* TaFeIr6 in Pmma, orthorhombic: r²SCAN (remark: not the ground state) formation energy -0.4 eV atom⁻¹
* CaPd3Au2 in P6/mmm: r²SCAN+SOC formation energy -0.5 eV atom⁻¹
* Sc3Hf2NbN6 in C2/m, monoclinic: GGA-PBEsol formation energy -1.9 eV atom⁻¹
* YTiCu5Pd in Pmm2: WC (remark: doubtful: it includes the strain energy of another functional's geometry) formation energy -0.2 eV atom⁻¹